DFT results

| Crystal | Symmetry | Case | Theory | Remark | Formation energy from the elements [eV per atom] |
|---|---|---|---|---|---|
| Cu2HgSiS4 | Pmn21 | - | PET-MAD-S 1.6+D3(BJ) (machine-learned potential) | - | -0.55 |
| Ti6C2O | No. 136 | - | HSE06 hybrid DFT | doubtful: it includes the strain energy of another functional's geometry | -1.19 |
| Li2Cd2Ti | No. 83 | - | GAM | doubtful | 0.13 |
| KFeAs | No. 129 | - | SCAN+rVV10 | doubtful: it includes the strain energy of another functional's geometry | -0.21 |
| Ta2Ir2AlSb | I-42d | - | r2SCAN+D3(BJ)-ATM | - | -0.70 |
| Bi2Si2O7 | No. 12 | - | vdW-DF-C09 | - | -2.22 |
| LaPSe | No. 62 | - | GGA-PBEsol | - | -1.53 |
| ordered SnS0.5Se1.5 | No. 10 | sheet, 1 layer | DFT-LDA | doubtful: it includes the strain energy of another functional's geometry | -0.32 |